Ni2O8Se3 (space group #15) by r2SCAN+U shifted to the HSE06 gap → photon energy at which the direct absorption coefficient reaches 1 μm⁻¹ 4.72 eV, calculated excess of the optical onset over the energy gap 0.11 eV, photon energy at which the direct absorption coefficient reaches 10 μm⁻¹ 5.05 eV, direct optical absorption coefficient α at λ = 589 nm 0.00 per μm, η_max of an ideal 0.5 μm thick solar cell (direct transitions only) 0.0 %
C14H14CdN4S2 (space group #14) by r2SCAN+rVV10 shifted to the HSE06 gap → photon energy at which the direct absorption coefficient reaches 1 μm⁻¹ 4.51 eV, calculated excess of the optical onset over the energy gap 0.02 eV, photon energy at which the direct absorption coefficient reaches 10 μm⁻¹ 5.31 eV, direct optical absorption coefficient α at λ = 589 nm 0.00 per μm, η_max of an ideal 0.5 μm thick solar cell (direct transitions only) 0.0 %
C13H10Br2FNO (space group P-1) by r2SCAN+rVV10 shifted to the HSE06 gap → photon energy at which the direct absorption coefficient reaches 1 μm⁻¹ 3.32 eV, calculated excess of the optical onset over the energy gap 0.07 eV, photon energy at which the direct absorption coefficient reaches 10 μm⁻¹ 3.40 eV, direct optical absorption coefficient α at λ = 589 nm 0.00 per μm, η_max of an ideal 0.5 μm thick solar cell (direct transitions only) 2.1 %
Mg3(PO4)2·22H2O (space group #2) by r2SCAN+rVV10 shifted to the HSE06 gap → photon energy at which the direct absorption coefficient reaches 1 μm⁻¹ 7.71 eV, calculated excess of the optical onset over the energy gap 0.89 eV, photon energy at which the direct absorption coefficient reaches 10 μm⁻¹ 8.45 eV, direct optical absorption coefficient α at λ = 589 nm 0.00 per μm, η_max of an ideal 0.5 μm thick solar cell (direct transitions only) 0.0 %
Cs2O6PdSe2 (space group #12) by r2SCAN shifted to the HSE06 gap → photon energy at which the direct absorption coefficient reaches 1 μm⁻¹ 3.67 eV, calculated excess of the optical onset over the energy gap 0.28 eV, photon energy at which the direct absorption coefficient reaches 10 μm⁻¹ 3.96 eV, direct optical absorption coefficient α at λ = 589 nm 0.00 per μm, η_max of an ideal 0.5 μm thick solar cell (direct transitions only) 0.9 %
AcBS3 (space group #33) by r2SCAN shifted to the HSE06 gap → photon energy at which the direct absorption coefficient reaches 1 μm⁻¹ 3.79 eV, calculated excess of the optical onset over the energy gap 0.05 eV, photon energy at which the direct absorption coefficient reaches 10 μm⁻¹ 4.17 eV, direct optical absorption coefficient α at λ = 589 nm 0.00 per μm, η_max of an ideal 0.5 μm thick solar cell (direct transitions only) 0.3 %
BiO3Y (space group #15) by r2SCAN shifted to the HSE06 gap → photon energy at which the direct absorption coefficient reaches 1 μm⁻¹ 4.42 eV, calculated excess of the optical onset over the energy gap 0.19 eV, photon energy at which the direct absorption coefficient reaches 10 μm⁻¹ 4.75 eV, direct optical absorption coefficient α at λ = 589 nm 0.00 per μm, η_max of an ideal 0.5 μm thick solar cell (direct transitions only) 0.0 %
NaZn2BO4 (space group I-42m) by r2SCAN shifted to the HSE06 gap → photon energy at which the direct absorption coefficient reaches 1 μm⁻¹ 4.63 eV, calculated excess of the optical onset over the energy gap 0.25 eV, photon energy at which the direct absorption coefficient reaches 10 μm⁻¹ 5.51 eV, direct optical absorption coefficient α at λ = 589 nm 0.00 per μm, η_max of an ideal 0.5 μm thick solar cell (direct transitions only) 0.0 %
Ba3O12Sb2SrY2 (space group #146) by r2SCAN shifted to the HSE06 gap → photon energy at which the direct absorption coefficient reaches 1 μm⁻¹ 6.21 eV, calculated excess of the optical onset over the energy gap 0.49 eV, photon energy at which the direct absorption coefficient reaches 10 μm⁻¹ 6.67 eV, direct optical absorption coefficient α at λ = 589 nm 0.00 per μm, η_max of an ideal 0.5 μm thick solar cell (direct transitions only) 0.0 %
Ag2CuPdF6 (space group P21/c) by r2SCAN shifted to the HSE06 gap → photon energy at which the direct absorption coefficient reaches 1 μm⁻¹ 3.48 eV, calculated excess of the optical onset over the energy gap 0.07 eV, photon energy at which the direct absorption coefficient reaches 10 μm⁻¹ 3.60 eV, direct optical absorption coefficient α at λ = 589 nm 0.00 per μm, η_max of an ideal 0.5 μm thick solar cell (direct transitions only) 1.3 %
CrGaS3 (space group #62) by r2SCAN shifted to the HSE06 gap → photon energy at which the direct absorption coefficient reaches 1 μm⁻¹ 2.97 eV, calculated excess of the optical onset over the energy gap 0.13 eV, photon energy at which the direct absorption coefficient reaches 10 μm⁻¹ 3.16 eV, direct optical absorption coefficient α at λ = 589 nm 0.00 per μm, η_max of an ideal 0.5 μm thick solar cell (direct transitions only) 4.9 %
AgHI2 (space group #49) by r2SCAN+rVV10 shifted to the HSE06 gap → photon energy at which the direct absorption coefficient reaches 1 μm⁻¹ 3.70 eV, calculated excess of the optical onset over the energy gap 0.07 eV, photon energy at which the direct absorption coefficient reaches 10 μm⁻¹ 4.45 eV, direct optical absorption coefficient α at λ = 589 nm 0.00 per μm, η_max of an ideal 0.5 μm thick solar cell (direct transitions only) 0.6 %
C14H18N4O3 (space group P-1) by r2SCAN+rVV10 shifted to the HSE06 gap → photon energy at which the direct absorption coefficient reaches 1 μm⁻¹ 4.35 eV, calculated excess of the optical onset over the energy gap 0.03 eV, photon energy at which the direct absorption coefficient reaches 10 μm⁻¹ 4.46 eV, direct optical absorption coefficient α at λ = 589 nm 0.00 per μm, η_max of an ideal 0.5 μm thick solar cell (direct transitions only) 0.0 %
Ba2O5PaRb (space group #71) by r2SCAN shifted to the HSE06 gap → photon energy at which the direct absorption coefficient reaches 1 μm⁻¹ 5.13 eV, calculated excess of the optical onset over the energy gap 0.66 eV, photon energy at which the direct absorption coefficient reaches 10 μm⁻¹ 5.77 eV, direct optical absorption coefficient α at λ = 589 nm 0.00 per μm, η_max of an ideal 0.5 μm thick solar cell (direct transitions only) 0.0 %
Ca2O16Zr7 (space group #148) by r2SCAN shifted to the HSE06 gap → photon energy at which the direct absorption coefficient reaches 1 μm⁻¹ 5.80 eV, calculated excess of the optical onset over the energy gap 0.31 eV, photon energy at which the direct absorption coefficient reaches 10 μm⁻¹ 6.14 eV, direct optical absorption coefficient α at λ = 589 nm 0.00 per μm, η_max of an ideal 0.5 μm thick solar cell (direct transitions only) 0.0 %
Cs2HF (space group R-3m) by r2SCAN+rVV10 shifted to the HSE06 gap → photon energy at which the direct absorption coefficient reaches 1 μm⁻¹ 4.58 eV, calculated excess of the optical onset over the energy gap 0.21 eV, photon energy at which the direct absorption coefficient reaches 10 μm⁻¹ 4.74 eV, direct optical absorption coefficient α at λ = 589 nm 0.00 per μm, η_max of an ideal 0.5 μm thick solar cell (direct transitions only) 0.0 %
Br6CsHoPb (space group #149) by r2SCAN+rVV10 shifted to the HSE06 gap (remark: 4f levels left out) → photon energy at which the direct absorption coefficient reaches 1 μm⁻¹ 4.89 eV, calculated excess of the optical onset over the energy gap 0.01 eV, photon energy at which the direct absorption coefficient reaches 10 μm⁻¹ 4.99 eV, direct optical absorption coefficient α at λ = 589 nm 0.00 per μm, η_max of an ideal 0.5 μm thick solar cell (direct transitions only) 0.0 %
K2Fe(HPO4)(H2PO4)F2 (space group P21) by r2SCAN+U shifted to the HSE06 gap → photon energy at which the direct absorption coefficient reaches 1 μm⁻¹ 4.36 eV, calculated excess of the optical onset over the energy gap 0.14 eV, photon energy at which the direct absorption coefficient reaches 10 μm⁻¹ 4.97 eV, direct optical absorption coefficient α at λ = 589 nm 0.00 per μm, η_max of an ideal 0.5 μm thick solar cell (direct transitions only) 0.0 %
InMg2N4P (space group #31) by r2SCAN shifted to the HSE06 gap → photon energy at which the direct absorption coefficient reaches 1 μm⁻¹ 4.01 eV, calculated excess of the optical onset over the energy gap 0.80 eV, photon energy at which the direct absorption coefficient reaches 10 μm⁻¹ 4.70 eV, direct optical absorption coefficient α at λ = 589 nm 0.00 per μm, η_max of an ideal 0.5 μm thick solar cell (direct transitions only) 0.1 %
reidite-type HfO4Si by r2SCAN shifted to the HSE06 gap → photon energy at which the direct absorption coefficient reaches 1 μm⁻¹ 6.89 eV, calculated excess of the optical onset over the energy gap 0.16 eV, photon energy at which the direct absorption coefficient reaches 10 μm⁻¹ 6.93 eV, direct optical absorption coefficient α at λ = 589 nm 0.00 per μm, η_max of an ideal 0.5 μm thick solar cell (direct transitions only) 0.0 %
C20H20N4O6S2 (space group #2) by r2SCAN+rVV10 shifted to the HSE06 gap → photon energy at which the direct absorption coefficient reaches 1 μm⁻¹ 3.88 eV, calculated excess of the optical onset over the energy gap 0.04 eV, photon energy at which the direct absorption coefficient reaches 10 μm⁻¹ 3.89 eV, direct optical absorption coefficient α at λ = 589 nm 0.00 per μm, η_max of an ideal 0.5 μm thick solar cell (direct transitions only) 0.1 %
KHfO(AsO4) (space group C2/c) by r2SCAN shifted to the HSE06 gap → photon energy at which the direct absorption coefficient reaches 1 μm⁻¹ 5.39 eV, calculated excess of the optical onset over the energy gap 0.45 eV, photon energy at which the direct absorption coefficient reaches 10 μm⁻¹ 6.77 eV, direct optical absorption coefficient α at λ = 589 nm 0.00 per μm, η_max of an ideal 0.5 μm thick solar cell (direct transitions only) 0.0 %
Rb3Ho2YSe6 (space group C2/m) by r2SCAN+rVV10 shifted to the HSE06 gap (remark: 4f levels left out) → photon energy at which the direct absorption coefficient reaches 1 μm⁻¹ 3.56 eV, calculated excess of the optical onset over the energy gap 0.82 eV, photon energy at which the direct absorption coefficient reaches 10 μm⁻¹ 3.62 eV, direct optical absorption coefficient α at λ = 589 nm 0.00 per μm, η_max of an ideal 0.5 μm thick solar cell (direct transitions only) 0.8 %
BiBr6K2Na (space group #14) by r2SCAN+rVV10 shifted to the HSE06 gap → photon energy at which the direct absorption coefficient reaches 1 μm⁻¹ 4.32 eV, calculated excess of the optical onset over the energy gap 0.09 eV, photon energy at which the direct absorption coefficient reaches 10 μm⁻¹ 4.43 eV, direct optical absorption coefficient α at λ = 589 nm 0.00 per μm, η_max of an ideal 0.5 μm thick solar cell (direct transitions only) 0.0 %
CaMnO4Si (space group #63) by r2SCAN+U shifted to the HSE06 gap → photon energy at which the direct absorption coefficient reaches 1 μm⁻¹ 5.15 eV, calculated excess of the optical onset over the energy gap 0.74 eV, photon energy at which the direct absorption coefficient reaches 10 μm⁻¹ 6.05 eV, direct optical absorption coefficient α at λ = 589 nm 0.00 per μm, η_max of an ideal 0.5 μm thick solar cell (direct transitions only) 0.0 %
Ca2O4Si (space group #5) by r2SCAN shifted to the HSE06 gap → photon energy at which the direct absorption coefficient reaches 1 μm⁻¹ 6.49 eV, calculated excess of the optical onset over the energy gap 0.62 eV, photon energy at which the direct absorption coefficient reaches 10 μm⁻¹ 7.25 eV, direct optical absorption coefficient α at λ = 589 nm 0.00 per μm, η_max of an ideal 0.5 μm thick solar cell (direct transitions only) 0.0 %
C14H16CoN6O4S2 (space group #2) by r2SCAN+rVV10 shifted to the HSE06 gap → photon energy at which the direct absorption coefficient reaches 1 μm⁻¹ 4.22 eV, calculated excess of the optical onset over the energy gap 0.54 eV, photon energy at which the direct absorption coefficient reaches 10 μm⁻¹ 6.16 eV, direct optical absorption coefficient α at λ = 589 nm 0.00 per μm, η_max of an ideal 0.5 μm thick solar cell (direct transitions only) 0.1 %
KAcHfO4 (space group I4mm) by r2SCAN shifted to the HSE06 gap → photon energy at which the direct absorption coefficient reaches 1 μm⁻¹ 5.55 eV, calculated excess of the optical onset over the energy gap 0.26 eV, photon energy at which the direct absorption coefficient reaches 10 μm⁻¹ 6.21 eV, direct optical absorption coefficient α at λ = 589 nm 0.00 per μm, η_max of an ideal 0.5 μm thick solar cell (direct transitions only) 0.0 %
C10H10AgClN4O4S (space group #18) by r2SCAN+rVV10 shifted to the HSE06 gap → photon energy at which the direct absorption coefficient reaches 1 μm⁻¹ 4.04 eV, calculated excess of the optical onset over the energy gap 0.05 eV, photon energy at which the direct absorption coefficient reaches 10 μm⁻¹ 4.26 eV, direct optical absorption coefficient α at λ = 589 nm 0.00 per μm, η_max of an ideal 0.5 μm thick solar cell (direct transitions only) 0.0 %
Cs2TlIBr2 (space group I4/mmm) by r2SCAN+rVV10 shifted to the HSE06 gap → photon energy at which the direct absorption coefficient reaches 1 μm⁻¹ 3.53 eV, calculated excess of the optical onset over the energy gap 0.00 eV, photon energy at which the direct absorption coefficient reaches 10 μm⁻¹ 4.22 eV, direct optical absorption coefficient α at λ = 589 nm 0.00 per μm, η_max of an ideal 0.5 μm thick solar cell (direct transitions only) 1.1 %
CdCl4Tl2 (space group #55) by r2SCAN+rVV10 shifted to the HSE06 gap → photon energy at which the direct absorption coefficient reaches 1 μm⁻¹ 3.89 eV, calculated excess of the optical onset over the energy gap 0.17 eV, photon energy at which the direct absorption coefficient reaches 10 μm⁻¹ 4.66 eV, direct optical absorption coefficient α at λ = 589 nm 0.00 per μm, η_max of an ideal 0.5 μm thick solar cell (direct transitions only) 0.1 %
Cs4PdGe2O7 (space group P-1) by r2SCAN shifted to the HSE06 gap → photon energy at which the direct absorption coefficient reaches 1 μm⁻¹ 5.20 eV, calculated excess of the optical onset over the energy gap 1.24 eV, photon energy at which the direct absorption coefficient reaches 10 μm⁻¹ 5.48 eV, direct optical absorption coefficient α at λ = 589 nm 0.00 per μm, η_max of an ideal 0.5 μm thick solar cell (direct transitions only) 0.0 %